Computed values

| Formula | Case | Functional | Remark | Result |
|---|---|---|---|---|
| α-cristobalite SiO2(101) surface with 2.4 OSi(CH3)3 and 2.4 OH groups per nm² | C atom (in C5H10O2; bonded to 3 H and C; one of 3 alike) of reacted tBuCOOH (turned into C6H13O2 (with CH3 from the slab, on Si)), θ = 0.61 nm⁻² | r2SCAN ΔSCF on r2SCAN+rVV10 geometries | its lab check passed, but had no case like this; one of several forms of this termination; other products may be lower | C 1s binding energy (referenced to the vacuum level of the adsorbate-free surface, calibrated to one measured line) 289.85 eV |
| Ru(0001) with a quarter monolayer of atomic oxygen adsorbed at hcp hollows in a (2×2) arrangement | C atom (bonded to 3 H and Si; C-Si 1.86 Å; one of 2 alike) of intact adsorbed SiMe3(NMe2), θ = 0.99 nm⁻² | PBEsol ΔSCF on r2SCAN+rVV10 geometries | its lab check passed, but had no case like this; the hole is probably overscreened in this small cell | C 1s XPS peak position on a Fermi-referenced binding-energy scale calibrated with one measured line 284.31 eV |